Calculated properties

r²SCAN ΔSCF run on amorphous In-Zn oxide (In:Zn = 2:1), O atom (neighbours Zn at 2.03 Å (which has 4 O), In at 2.17 Å (5 O), In at 2.18 Å (5 O), In at 2.31 Å (5 O)), defect-free, quenched sample 4 (remark: not checked against measurements; a learned potential made the glass) finished: core-level O 1s binding-energy shift (relative to its element's mean in the defect-free film) = 0.55 eV
optB88-vdW//rev-vdW-DF2 run on *H2O → *OH + *H on C2H5*-precovered Ru(0001), 5.9 C2H5* nm⁻², 1.02 nm² cell (remark: not checked against measurements) finished: reaction energy (each species adsorbed separately) = -0.38 eV
r²SCAN run on MoN [Pnma, orthorhombic], lanthanum diffusing by the vacancy mechanism, on Mo's site, paired with a vacancy of Mo, axes b < c < a, rich limits set by the pure elements or spontaneous vacancies, ignoring other compounds (remark: this method missed its lab check; the perfect host can distort, which makes this less sure; a structure wasn't relaxed in its final electronic state; diffusion in real samples may be far faster) finished: activation energy of diffusion with equilibrium vacancies (Mo-rich) = 2.61 eV, activation energy of diffusion with equilibrium vacancies (N-rich) = 1.58 eV
RPBE//rev-vdW-DF2 run on Al(CH3CH(CH2)CH3)2Cp adsorbed on Al-terminated D023-ZrAl3(110) (remark: the same calculation in rev-vdW-DF2 missed its lab check; some starts fell apart, so it may be short-lived) finished: formation energy (against Al(CH3CH(CH2)CH3)2Cp(g)) = 0.57 eV, formation energy (against Al(s), CH4(g) and H2(g)) = 13.42 eV
HSE run on rutile TiO2, defect pair of aluminum replacing titanium and magnesium replacing titanium, charge 0, spin 1/2, about C1 symmetry, nucleus: Ti with 6 O at 1.80 to 2.11 Å, 3.93 Å from the atom with the most spin (remark: a lower, rearranged state exists; the sign means little, as η is near 1) finished: quadrupole coupling eQVzz/h of ⁴⁷Ti = -19.1 MHz, field-gradient asymmetry η = 0.93
HISS run on oxygen interstitial near the heterointerface of an amorphous Al2O3 film on amorphous InGaZn4O7, 6.7 Å into the amorphous InGaZn4O7 from interface 1, bonded to 2 O at charge +2, bonded to 1 Ga + 1 In + 2 Zn at charge -2 (remark: one site in one model; the same calculation in HSE06 missed its lab check) finished: transition level above valence band of amorphous InGaZn4O7 (+2/0) = 1.25 eV, transition level above valence band of amorphous InGaZn4O7 (0/-2) = 2.05 eV
r²SCAN+rVV10 run on one adsorbed manganese atom at a step with a triangular microfacet (B type) on the (111) surface of iridium finished: energy at the step's foot relative to the terrace = -0.739 eV
PBEsol on HSE06 geometries run on ferroelectric orthorhombic HfO2, defect pair of magnesium replacing hafnium and hydrogen at an interstitial site, charge 0, spin 1/2, about C1 symmetry, nucleus: Mg with 7 O at 2.05 to 2.41 Å and 1 H at 2.16 Å, part of the defect, 2.1 Å from the atom with the most spin (remark: this charge is never the stable one; the electron may be partly the host's own; the isotropic part lacks core polarization) finished: isotropic ²⁵Mg hyperfine coupling a = 2.65 MHz, axial ²⁵Mg hyperfine coupling b (A∥ = a + 2b) = -0.16 MHz
PBE0-D4//rev-vdW-DF2 run on the sublimation 1/2 Y2(C2H12B2N)6(s) → YB6C6H36N3(g) (C2H12B2N has SMILES [BH3-][N+]([BH3-])(C)C), molecular crystal, space group Pna21, 4 formula units per primitive cell (remark: the same calculation in rev-vdW-DF2 missed its lab check on differences between like compounds) finished: static sublimation energy (no vibrations) = 101.1 kJ/mol, sublimation enthalpy at 298 K (estimated as the static energy minus 2RT) = 96.2 kJ/mol
RPBE run on regular Al-O bond near the Al2O3/4H-SiC(0001) interface, 1.3 Å into the amorphous Al2O3 from interface 1, the Si face, (0001), of 4H-SiC against Al2O3, total charge 0, reaction: among the atoms of Al-O + HF, a step that breaks O-H and forms O-H (remark: one path at one site in one model; a more direct path may be much lower; not checked against measurements) finished: forward barrier = 1.08 eV, reverse barrier = 0.71 eV
HSE run on ordered Ga0.125Al0.875N [Cm, monoclinic], iridium replacing gallium, an ordered alloy finished: emission width at 300 K (electron capture at charge +1) = 0.61 eV
GGA-PBEsol run on bare W(110), band of the skeletal bend at C bonded to two C, N and two W (mixed with the skeletal bend at W bonded to N and 10 W; the 2nd highest in wavenumber of 3 such; one mode per cell) at the reacting site after the step aniline → NHPh* + H* (aniline dissociates at a bond to H), 1.1 nm² cell (remark: such values missed their lab check in r2SCAN+rVV10; the product may have lower forms) finished: harmonic wavenumber = 445 cm-1
HSE06 on r²SCAN geometries run on amorphous oxide of Ga and Zn in the atomic ratio 2:1, Ga atom (bonded to 4 O; 3.59 Å from the defect) at an O vacancy with one H 2.8 Å away (charge -1; as H on metal; the missing O was bonded to 2 Ga and 1 Zn; the metals nearest to the vacant site are Ga at 1.5 Å, Ga at 1.5 Å, Zn at 2.6 Å, Ga at 3.5 Å and Zn at 3.5 Å) (remark: such values missed their lab check; a learned potential made the glass; metals trap two of the electrons) finished: quadrupole coupling C_Q of ⁷¹Ga = -31.3 MHz
HSE run on alpha-quartz SiO2 [P3221], Al on Si's site next to interstitial Na, charge +1, spin 1/2, about C1 symmetry, nucleus: Si with 4 O at 1.60 to 1.62 Å, 3.57 Å from the atom with the most spin (remark: HSE06, which gave the structure, may spread the hole too far; the isotropic part lacks core polarization) finished: principal ²⁹Si hyperfine value (smallest in size) = 9.59 MHz, principal ²⁹Si hyperfine value (middle in size) = 10.4 MHz, principal ²⁹Si hyperfine value (largest in size) = 11.1 MHz
r²SCAN run on In-Ga-Zn oxide (amorphous, 5:1:6 metal atomic ratio), O atom (bonded to 1 In and 3 Zn; 2.73 Å from the defect) at an O vacancy holding two H (charge 0; as two H on metals; the missing O was bonded to 4 Zn; nearest metals Zn at 1.9 Å, Zn at 1.9 Å, Zn at 1.9 Å, Zn at 2.2 Å and Ga at 3.5 Å) (remark: such values missed their lab check; a learned potential made the glass; the sign means little, as η is near 1) finished: quadrupole coupling C_Q of ¹⁷O = -2.52 MHz, field-gradient asymmetry η = 0.92
r²SCAN ΔSCF on r²SCAN+rVV10 geometries run on bare Mo(110), surface Mo atom (bonded to H and 10 Mo, and to C and Hf of the adsorbate; 0.2 Å above the adsorbate-free surface's top heavy atom) beside reacted Hf(MeCp)2Me(OMe) (rearranged), coverage 0.65 per nm² (remark: its lab check passed, but had no case like this; other products may be lower) finished: core-level Mo 3d5/2 binding energy (from the Fermi level, calibrated to one measured line) = 227.74 eV, core-level Mo 3d5/2 binding-energy shift (relative to the substrate's own line) = -0.15 eV, initial-state part of the Mo 3d5/2 shift (relative to the substrate's own line) = -0.13 eV, final-state (screening) part of the Mo 3d5/2 shift (relative to the substrate's own line) = -0.02 eV
RPBE on rescaled r²SCAN geometries run on Mo3Al [Pm-3n, cubic], freestanding NW (wire axis ∥ [110], D = 0.81 nm), 24 atoms per repeat, as Al6Mo18, 300 K, current along the wire (remark: not checked against measurements; functionals differ widely on its moments; its moments gain little, and may vanish with more k-points) finished: ballistic conductance = 2.07 G₀, ballistic conductance per cross-sectional area = 0.304 ×10¹⁵ S/m², ratio to the bulk's ballistic conductance per area = 0.622, ratio to the bulk's conductivity (at the same constant relaxation time) = 0.152
r²SCAN run on In-Ga-Zn oxide (amorphous, 5:1:3 metal atomic ratio), H on metal at an O vacancy holding one H (charge +1) (remark: such values missed their lab check, which had only other elements; a learned potential made the glass; some sites aren't minima in HSE06; some sites include a lasting rearrangement of the glass) finished: size of the quadrupole coupling C_Q of ²H (mean over 18 sites) = 0.054 MHz, size of the quadrupole coupling C_Q of ²H (lowest of 18 sites) = 0.032 MHz, size of the quadrupole coupling C_Q of ²H (highest of 18 sites) = 0.070 MHz, scatter (1σ) of the size of the quadrupole coupling C_Q of ²H (over 18 sites) = 0.010 MHz, size of the quadrupole coupling C_Q of ²H (mean over the 3 sites where it's bonded to 1 Ga and 1 Zn) = 0.062 MHz, size of the quadrupole coupling C_Q of ²H (mean over the 5 sites where it's bonded to 2 In) = 0.058 MHz
HSE06 on r²SCAN geometries run on amorphous In-Ga oxide (In:Ga = 1:2), O atom (bonded to 1 In and 2 Ga; 3.17 Å from the defect) at an O vacancy (charge 0; the missing O was bonded to 1 In and 2 Ga; nearest metals Ga at 1.6 Å, In at 1.7 Å, Ga at 1.9 Å, Ga at 3.0 Å and Ga at 3.4 Å) (remark: such values missed their lab check; a learned potential made the glass) finished: quadrupole coupling C_Q of ¹⁷O = 6.46 MHz
r²SCAN run on Mo occupying an interfacial Si site in the coincidence-matched Si-terminated CoSi2(111)/Ru(0001) heterostructure, substituting for Si 1.0 Å from the interface plane, one solute atom per 0.86 nm², matched at 7:13 surface cells, rotated by 5.2°, Ru strained by 2% and 2% (remark: not checked against measurements; an idealized interface, with no sites tried inside the Ru) finished: segregation energy from a substitutional site in bulk CoSi2 (negative if bound) = 1.10 eV
r²SCAN run on Pt2Si [I4/mmm], free-standing 0.65 nm diameter [110] nanowire, 12 atoms per repeat, as Pt8Si4 finished: share of the bulk's bonds lost in the ideal cut (bonds of up to 2.97 Å) = 33 %, share of undercoordinated atoms in the ideal cut = 92 %
r²SCAN+rVV10 run on hydroxyl-covered β-Ga2O3(010) surface bearing 5.8 terminal and 5.8 bridging OH groups nm⁻², reaction OH* + phenol → OPh* + H2O (surface group's replacement), 1.37 nm² cell (remark: not checked against measurements; the barrier may be largely the molecule's release from another site) finished: activation barrier (from the adsorbed state) = 0.61 eV, transition-state energy (relative to the separated reactants) = -0.50 eV, reverse barrier (from the adsorbed products) = 0.21 eV, overall barrier (largest rise from any state to a later one, desorption included) = 0.92 eV
RPBE run on Mo vacancy at the Si-terminated MoSi2(112) surface (C11b structure), top atoms shifted to the lowest form found in the cut's own cell (remark: not checked against measurements; its lowest form is Si vacancy plus Mo vacancy plus Si adatom; a lower form of the defect may exist; may depend on the cell's size; this form of the face wouldn't be stable in equilibrium; may not be converged with the cell's size) finished: effective formation energy (against the bulk, stoichiometric crystal at 300 °C) = 1.23 eV
HSE run on rhombohedral Bi2Se3, silicon replacing selenium, on the 6c site with 3 Bi neighbours at a mean 2.85 Å (remark: spin-orbit coupling matters here, and is left out; this method missed its lab check) finished: transition level above valence band (+4/0) = 0.61 eV, transition level below conduction band (+4/0) = 0.23 eV